Calculated properties

Task: estimate the r2SCAN+rVV10 result for Sr3Cl2F4 (I4/mmm, #139).
Answer: formation enthalpy -3.88 eV per atom

Q: What does r2SCAN give for Y3Sb5O12 (I-43m, #217)?
A: The bulk modulus B_0 is 72 GPa.

Task: estimate the r2SCAN result for SnZr2CoTe2 (P-4m2, #115).
Answer: formation enthalpy -0.56 eV per atom

Task: estimate the r2SCAN+rVV10 result for the (10-1) surface of Zn2SbN3 (C2/m).
Answer: ionization potential (IP) 4.81 eV

Q: What does r2SCAN give for CeHfO4 (C2/c)?
A: The calculated minimum direct band gap is 2.16 eV.

Task: estimate the r2SCAN+U+rVV10 result for Fe5Li3Na2O10 (P21/m, #11).
Answer: bulk modulus B_0 134 GPa

Q: What does r2SCAN+rVV10 give for Si7Se4S10 (Ibam, #72)?
A: The density ρ is 2.60 g/cm3, the energy relative to competing phases is 16 meV atom⁻¹ and the cohesive energy is 4.24 eV per atom.

Q: What does r2SCAN give for face-centered cubic Rh?
A: The net spin moment is 0.00 μ_B/atom.

Q: What does r2SCAN give for the (11-1) surface of Sr2SmNbO6 (P21/c)?
A: The surface energy γ is 1.10 J/m^2.

Q: What does r2SCAN give for MoNbAs2S4 (P21/c, #14)?
A: The mean atomic volume is 20.8 Å^3/atom.

Task: estimate the r2SCAN result for LiCuHgHfO4 (P2/c).
Answer: net spin moment 0.00 μ_B/atom

Task: estimate the r2SCAN result for V16SnS24 (P-1, #2).
Answer: energy relative to competing phases 20 meV atom⁻¹

Q: What does r2SCAN give for the (112) surface of Li4BaSrCaSi2N6 (C2)?
A: The surface energy γ is 0.98 J/m^2.

Task: estimate the RPBE result for the Heusler AlTiFe2(100) surface.
Answer: RPBE molecular adsorption energy of N2 -1.16 eV

Q: What does rev-vdW-DF2 give for Zr3CsTe2 (P4/nmm, #129)?
A: The area-normalized exfoliation energy is 10.4 meV/Å^2.

Task: estimate the r2SCAN result for BiSb3O6 (P-1).
Answer: formation enthalpy -1.38 eV per atom

Q: What does r2SCAN give for ZrNiH3 (Cmcm)?
A: The density ρ is 6.45 g/cm3, the energy relative to competing phases is -99 meV atom⁻¹, the cohesive energy is 3.95 eV per atom and the total DOS at the Fermi energy is 0.25 per eV per atom.

Q: What does r2SCAN+rVV10 give for YHI2 (P63/mmc, #194)?
A: The formation enthalpy is -1.39 eV per atom.

Q: What does r2SCAN give for CoCrP (P-62m, #189)?
A: The density ρ is 6.85 g/cm3, the energy relative to competing phases is 15 meV atom⁻¹, the cohesive energy is 4.41 eV per atom and the total DOS at the Fermi energy is 0.68 per eV per atom.

Task: estimate the the study of doping limits (r2SCAN+rVV10, against HSE06's band edges) result for Bi2GeTe4 (R-3m, #166).
Answer: depth of the n-type pinning level below the bottom of the conduction band 0.59 eV, p-type pinning level E_pin − E_VBM 0.39 eV and higher of the two doping limits, each measured into the gap from its band edge 0.59 eV

Q: What does r2SCAN+rVV10 give for NbTa5Cs6BrF35 (P1, #1)?
A: The density ρ is 4.91 g/cm3, the energy relative to competing phases is 10 meV atom⁻¹ and the cohesive energy is 5.26 eV per atom.

Task: estimate the r2SCAN result for SrLi4O (P4/nmm, #129).
Answer: formation enthalpy -0.97 eV per atom

Task: estimate the PBEsol result for Hf3Sn2C2 (P-3m1).
Answer: modulus of rigidity 87 GPa and elastic modulus (E) 216 GPa

Task: estimate the a calculation of effective masses (r2SCAN on HSE06's structure, without spin-orbit coupling) result for BeSiN2 (P212121, #19).
Answer: energy separation to the next band at the valence band maximum 0.42 eV